DFT results

Calculations on Hf⁺ production in the gas phase through e⁻ + HfO → Hf⁺ + O + 2e⁻ with PBE0-D3(BJ)//ωB97X-D3(BJ) (remark: not checked against measurements; includes a large, rough spin-orbit shift; an atom's spin-orbit lowering may be too small) yield a thermochemical threshold at 0 K of 14.73 eV.

With transition-state theory on ωB97M-V//PBE0-D3(BJ) with Lindemann falloff, we obtain for the gas-phase reaction Al(N(CH3)2)2(iPr-amd) → AlH(N(CH3)2)(iPr-amd) + CH3NCH2 (iPr-amd: N,N'-diisopropylacetamidinate) (remark: this method missed its lab check on main-group rates) a log10(k/s⁻¹) at 300 °C and 100 Pa N2 of -7.4.

Calculations on a vanadium-on-Ru substitution in cubic ruthenium aluminide (RuAl) (Pm-3m) with r2SCAN yield an Ω_rel (supercell size: 216 sites) of 2.7 Å³, a distance from the point-defect atom to the closest ruthenium atom of 2.63 Å, an off-centre displacement of the V defect atom from its site of 0.19 Å and a Bader charge of the V defect atom of 0.81 e.

Calculations on hexagonal LaRh3Si2 (P6/mmm) (at the r2SCAN equilibrium geometry) with LAK + Boltzmann transport with a constant mean free path (remark: the same calculation in r2SCAN missed its lab check; so anisotropic that a polycrystal's value can lie far from the mean) yield an ordinary Hall coefficient for B ∥ a and ωcτ ≪ 1 at 295 K (RH < 0 for electrons) of 3.13 ×10⁻¹⁰ m³/C, a RH (ordinary, B → 0, B ∥ c, T = 295 K, negative if electron-like) of -12.1 ×10⁻¹⁰ m³/C and an orientationally averaged weak-field ordinary Hall coefficient at 295 K of -1.94 ×10⁻¹⁰ m³/C.